Computed values

pristine CoSi2(111) terminated by a complete Si–Co–Si triple layer, surface Co atom (bonded to 6 Si, and to C of the adsorbate; 0.1 Å below the adsorbate-free surface's top heavy atom) beside intact adsorbed CoCp(CO)2, adsorbate coverage of 0.91 per nm²; r2SCAN+rVV10 (remark: partly dissociated, with a bond stretched by over 18%); smallest bonded Co–Si distance: 2.28 Å; largest bonded Co–Si distance: 2.50 Å; surface–adsorbate Co–C bond length: 1.80 Å